{"compound": "amorphous SiO2 with 4.1 F per nm²", "system": "etch step (*O)2SiF2 + ClF3(g) → (*O)SiF3 + *OClF2 (ClF3 breaking the Si-O back bond), at the Si that starts bonded to F at 1.56, F at 1.58, O at 1.60 and O at 1.61 Å, whose 1.61 Å bond breaks, 1.45 nm² cell", "method": "RPBE//r²SCAN+rVV10", "remark": "r2SCAN+rVV10 missed its lab check on barriers; a lower path may exist; one patch of a glass that a learned potential made; one site of one small amorphous model; the surface is metastable, as it has a lower form", "forward barrier from the adsorbed state [eV]": 0.66, "E(TS) − E(separated reactants) [eV]": 1.12, "reverse barrier [eV]": 0.72, "Ea,overall (largest value of later-state energy minus earlier-state energy) [eV]": 1.12}